DFT results

BiSn2Ba2 (Cmmm) by r2SCAN+rVV10 → plasma frequency ωp 3.03 eV, root mean square (RMS) electron velocity on the Fermi surface 6.33 ×10⁵ m/s, ρ0 × λ 37.3 ×10⁻¹⁶ Ω m², lowest plasma frequency ωp 2.46 eV, plasma frequency along the direction where it is highest 3.32 eV, ρ0λ along the best axis 30.9 ×10⁻¹⁶ Ω m²
ZnInGa (F-43m) by r2SCAN meta-GGA → plasma frequency ωp 8.96 eV, root mean square (RMS) electron velocity on the Fermi surface 13.6 ×10⁵ m/s, ρ0 × λ 8.61 ×10⁻¹⁶ Ω m²
AlGaY4O (Cmcm) by r2SCAN meta-GGA → plasma frequency ωp 1.47 eV, root mean square (RMS) electron velocity on the Fermi surface 2.71 ×10⁵ m/s, ρ0 × λ 67.2 ×10⁻¹⁶ Ω m², lowest plasma frequency ωp 1.29 eV, plasma frequency along the direction where it is highest 1.75 eV, ρ0λ along the best axis 50.6 ×10⁻¹⁶ Ω m²
Au3NiY4 (Pmm2) by r2SCAN meta-GGA → plasma frequency ωp 3.82 eV, root mean square (RMS) electron velocity on the Fermi surface 4.50 ×10⁵ m/s, ρ0 × λ 16.5 ×10⁻¹⁶ Ω m², lowest plasma frequency ωp 2.68 eV, plasma frequency along the direction where it is highest 4.38 eV, ρ0λ along the best axis 12.8 ×10⁻¹⁶ Ω m²